Calculations on an O atom (neighbours Ga at 1.93 Å (which has 4 O), Zn at 2.01 Å (4 O), Zn at 2.08 Å (4 O), In at 2.18 Å (5 O); 2.56 Å from the defect) at an O vacancy holding two H (charge 0; as two H on metals; the missing O was bonded to 3 In and 1 Ga; nearest metals Ga at 1.9 Å, In at 2.3 Å, In at 2.4 Å, In at 2.8 Å and In at 3.6 Å) in low-density non-crystalline InGaZnO4 (mass density 5.53 g/cm³) with HSE06 ΔSCF on r2SCAN geometries (remark: not checked against measurements; a learned potential made the glass; includes a lasting rearrangement of the glass) yield a XPS chemical shift ΔE_b of the O 1s level relative to its mean in the defect-free film of -0.35 eV.